Computed values

With MS-PBEl, we obtain for a (101) film of Au2In (with a thickness of about 9 Å) (remark: doubtful) a DOS near EF (about ±0.2 eV) of 0.359 states/eV per atom.